## As substitutional for Si at the C11b WSi2 (211) twin boundary, substituting for Si 2.5 Å from the boundary plane, one solute atom per 0.85 nm²
DFT (r2SCAN) results
remark: not checked against measurements
solute segregation energy, referenced to a substitutional site in bulk WSi2 (negative values favour segregation): -0.24 eV